We ran r2SCAN+rVV10 on C2H5Cl5GaP5 [P21/c] and found that its electrons per atom (filled shells, Ga 4s) is 0.9, its band centre from the valence band top (filled shells, Ga 4s) is -8.20 eV, its electrons per atom (filled shells, Ga 4p) is 1.5, its electrons per atom (filled shells, C 2p) is 3.4, its electrons per atom (filled shells, P 3p) is 3.0 and its electrons per atom (filled shells, H 1s) is 0.7.